* melt-quenched amorphous InGaZnO$_4$ (quench rate 3 K/ps), nearest metal to an H on metal at an O vacancy holding one H (charge +1): LAK on r2SCAN geometries (remark: such values missed their lab check; a learned potential made the glass; most sites include a lasting rearrangement of the glass) magnitude of the ⁷¹Ga quadrupole coupling constant C_Q, averaged over 9 sites where the metal is Ga 16.6 MHz, lowest gallium-71 quadrupolar coupling magnitude C_Q across 9 sites where the atom is gallium 10.0 MHz, upper end of the range of unsigned ⁷¹Ga quadrupole couplings C_Q at 9 such gallium sites 21.7 MHz, SD (1σ) of absolute ⁷¹Ga C_Q values (9 Ga sites) 3.8 MHz
* In-Ga-O in the amorphous phase (In:Ga at. ratio 1:5), nearest metal to an H on metal at an O vacancy holding one H (charge +1): HSE06 on r2SCAN geometries (remark: such values missed their lab check; a learned potential made the glass; some sites include a lasting rearrangement of the glass) magnitude of the ⁷¹Ga quadrupole coupling constant C_Q, averaged over 6 sites where the metal is Ga 20.8 MHz, lowest gallium-71 quadrupolar coupling magnitude C_Q across 6 sites where the atom is gallium 10.1 MHz, upper end of the range of unsigned ⁷¹Ga quadrupole couplings C_Q at 6 such gallium sites 37.3 MHz, SD (1σ) of absolute ⁷¹Ga C_Q values (6 Ga sites) 9.1 MHz, size of the quadrupole coupling C_Q of ⁷¹Ga (mean over the 3 sites where it's bonded to 3 O and 1 H) 26.6 MHz, size of the quadrupole coupling C_Q of ⁷¹Ga (mean over the 3 sites where it's bonded to 4 O and 1 H) 15.0 MHz
* amorphous indium gallium zinc oxide with an atomic ratio of In:Ga:Zn = 5:1:6, metal with a share of the trapped electrons at an O vacancy (charge 0): LAK on r2SCAN geometries (remark: such values missed their lab check; a learned potential made the glass; some sites may ionize in a larger cell; some sites include a lasting rearrangement of the glass) magnitude of the ⁷¹Ga quadrupole coupling constant C_Q, averaged over 6 sites where the metal is Ga 15.3 MHz, lowest gallium-71 quadrupolar coupling magnitude C_Q across 6 sites where the atom is gallium 9.6 MHz, upper end of the range of unsigned ⁷¹Ga quadrupole couplings C_Q at 6 such gallium sites 23.1 MHz, SD (1σ) of absolute ⁷¹Ga C_Q values (6 Ga sites) 4.6 MHz
* amorphous In-Ga-Zn oxide (In:Ga:Zn = 1:4:1), metal with a share of the trapped electrons at an O vacancy (charge 0): LAK on r2SCAN geometries (remark: such values missed their lab check; a learned potential made the glass; some sites include a lasting rearrangement of the glass) magnitude of the ⁷¹Ga quadrupole coupling constant C_Q, averaged over 13 sites where the metal is Ga 19.6 MHz, lowest gallium-71 quadrupolar coupling magnitude C_Q across 13 sites where the atom is gallium 9.6 MHz, upper end of the range of unsigned ⁷¹Ga quadrupole couplings C_Q at 13 such gallium sites 32.8 MHz, SD (1σ) of absolute ⁷¹Ga C_Q values (13 Ga sites) 7.6 MHz, size of the quadrupole coupling C_Q of ⁷¹Ga (mean over the 9 sites where it's bonded to 3 O) 22.0 MHz, size of the quadrupole coupling C_Q of ⁷¹Ga (mean over the 4 sites where it's bonded to 4 O) 14.2 MHz